Simulation summary

formula, space group, method, remark, result, measured
Li₂AgSi, #216, r²SCAN, -, magnetization M 0.00 Bohr magnetons per atom, -
AlGeTe₃, #2, r²SCAN+D4, -, mass density 4.84 g/cm³; formation energy with respect to competing phases 96 meV atom⁻¹, -
NaCl-type cadmium sulfide, -, "a calculation of effective masses (r²SCAN on HSE06+D3's structure, without spin-orbit coupling)", -, smallest principal effective mass of holes 0.49 mₑ; effective hole mass mh* along the direction of largest mass 0.49 mₑ; splitting between the top two valence bands at the VBM 0.00 eV; closest approach in energy of the next band to the lowest conduction band in the vicinity of the CBM 5.00 eV; minimum splitting between the top two valence bands near the VBM 0.00 eV, CdS (P63mc): hole mass = 0.81 m_e (300 K)
Rb2Te7, P4/m, r²SCAN+rVV10, -, atomic volume 42.5 Å^3/atom, -
tungsten difluoride dioxide, #42, r²SCAN+rVV10, -, ΔEf -2.65 eV/atom, -
K₂TiS₃, #63, r²SCAN+rVV10, -, ΔEf -1.60 eV/atom, -
Hg5SbTe4, I-4m2, r²SCAN+rVV10, -, theoretical bandgap energy 0.00 eV, -
LiSn₂Sb₂Te, #166, r²SCAN, -, mass density 5.91 g/cm³; formation energy with respect to competing phases 60 meV atom⁻¹; E_coh 2.87 eV/atom; total density of states (TDOS) at EF 0.04 per eV per atom, -
Ca₃Y₅P₄, #166, r²SCAN, the magnetic order is undecided, magnetization M 0.03 Bohr magnetons per atom, -
LiSr2PdH6, P4/mmm, isotropic Eliashberg theory in r²SCAN, -, Tc obtained from the isotropic Eliashberg equations with the r²SCAN functional 11.8 K, -
CuS2, Pa-3, r²SCAN, -, ΔEf -0.18 eV/atom, -
LiThCuAs2, P3m1, r²SCAN, without LO-TO splitting, highest optical phonon frequency at Γ 427 1/cm, -
BeCN₂, #119, r²SCAN, -, ΔEf -0.54 eV/atom, -
BaNiS₂, #129, r²SCAN, -, magnetization M 0.00 Bohr magnetons per atom, -
Ca₂Ge₂Bi, #127, r²SCAN, -, atomic volume 25.7 Å^3/atom, -
Rb₂MgGeCl₆, #38, r²SCAN+rVV10, -, atomic volume 26.7 Å^3/atom, -